Simulation summary

According to DFT (r2SCAN), Y2MgCo2 in Cmmm has a field gradient Vzz (Y) of -2.30 ×10²¹ V/m², a field gradient's asymmetry (Y) of 0.67, a field gradient Vzz (Mg) of -1.30 ×10²¹ V/m², a field gradient's asymmetry (Mg) of 0.20, a quadrupole coupling size (Mg) of 6.27 MHz and a highest NQR line (Mg) of 1.87 MHz. According to r²SCAN+rVV10, C14H18Cu2N2O14 in P-1, triclinic has a magnetic moment of 0.00 μB/atom.